DFT results

- hR24-WB3(10-11) slab: r2SCAN meta-GGA γ_surf 2.89 J/m²
- CoNi3Si8(221) slab (No. 221), no spin: RPBE γ_surf 1.13 J/m²
- Na2BeSnS4(301) slab (No. 82): r2SCAN meta-GGA γ_surf 0.42 J/m²
- α-Gd2Mo3O12(11-1) slab: r2SCAN meta-GGA γ_surf 0.50 J/m²
- Fe4Co5Ge(20-1) slab (No. 12): r2SCAN meta-GGA γ_surf 2.52 J/m²
- HfCoGa(11-20) slab (No. 189): r2SCAN meta-GGA γ_surf 2.19 J/m²
- Gd3RuO7(101) slab (No. 36): r2SCAN meta-GGA (remark: may be polar) γ_surf 1.19 J/m²
- Sr4RuO6(10-11) slab (No. 167): r2SCAN meta-GGA γ_surf 1.14 J/m²
- GdPd2Al3(21-30) slab (No. 191): r2SCAN meta-GGA γ_surf 1.56 J/m²
- ZrMoAl6(113) slab (No. 123): r²SCAN+rVV10 γ_surf 1.91 J/m²
- Ta4NbW4(211) slab (No. 139): r2SCAN meta-GGA γ_surf 3.21 J/m²
- AgHg2InTe4(110) slab (No. 121): r2SCAN meta-GGA γ_surf 0.22 J/m²
- WPd3(213) slab (No. 139): r2SCAN meta-GGA γ_surf 2.25 J/m²
- Y2Ir2Ge(112) slab (No. 71): r2SCAN meta-GGA γ_surf 1.26 J/m²
- SrZrO3 (Pnma), (100) surface: r²SCAN+rVV10 γ_surf 1.53 J/m²
- Mo4N3(001) slab (No. 44): r2SCAN meta-GGA (remark: perhaps lowered by a distortion) γ_surf 1.27 J/m²